DFT results

[optB88-vdW] CaZn₅ (P6/mmm): energy of formation = -0.30 eV/atom; vs expt.: formation enthalpy = -138.1 kJ/mol (ξ)
[PBE] rocksalt HfB: energy of formation = -0.41 eV/atom; vs expt.: HfB (phase not stated): formation enthalpy = -47 kcal/mol, or -1.02 eV/atom (298 K)
[r2SCAN] Li₄ICl₃ (Pm3̄m): energy of formation = -1.85 eV/atom
[PBEsol] BaCd₃O₄ (Pm3̄m): energy of formation = -1.31 eV/atom
[PBE] TiNbSi (P3m1): energy of formation = -0.09 eV/atom
[LDA] TaZr₂C₂N (P3m1): energy of formation = -1.20 eV/atom
[PBEsol] LaAgSb2 (P4/nmm): energy of formation = -0.78 eV/atom
[TPSS] TaNbP₂ (P4/mmm): energy of formation = -0.51 eV/atom